Q: What does DFT-HSE06 give for Pt2AgAuGa4 (Pm)?
A: The average DOS within approximately ±0.2 eV of the Fermi level is 0.210 states/eV per atom.

Q: What does DFT-PBEsol give for ordered NiSi0.5Ge0.5 (Fm-3m) (at 4 GPa)?
A: The average DOS within approximately ±0.2 eV of the Fermi level is 0.384 states/eV per atom and the mean carrier speed at the Fermi energy is 6.474 10⁵ m/s.

Q: What does rev-vdW-DF2 give for VSn2Se6 (C2/m)?
A: The average DOS within approximately ±0.2 eV of the Fermi level is 0.543 states/eV per atom, the spin polarization near the Fermi level is 47.67 % and the maximum site-projected spin moment is 0.867 μB.

Q: What does DFT-r2SCAN give for Ti2AlC MAX phase (+2% uniaxial strain along [0001])?
A: The average DOS within approximately ±0.2 eV of the Fermi level is 0.335 states/eV per atom, the E_strain is 4.643 meV/atom and the uniaxial normal stress (compression negative) is 5.301 GPa.